crystal	case	theory	remark	result
an O vacancy near the interface of SiO2 on the polar faces of 4H-SiC (model 3)	2.3 Å into the amorphous SiO2 from interface 2, the C face, (000-1), of 4H-SiC against SiO2, at a site bonded to 2 Si	HSE06	one site in one model; this method missed its lab check	effective correlation energy U (negative for negative-U behavior), charge state +1 -0.80 eV
Al on Si's site near the interface of SiO2 on the polar faces of Al0.25Ga0.75N	1.9 Å into the amorphous SiO2 from interface 2, the N face, (000-1), of Al0.25Ga0.75N against SiO2, at a site bonded to 1 N + 3 O	HSE06	one site in one model; includes a wider rearrangement of the stack; involves a charge at which the stack's own anions bond to each other; this method missed its lab check	effective correlation energy U (negative for negative-U behavior), charge state 0 0.22 eV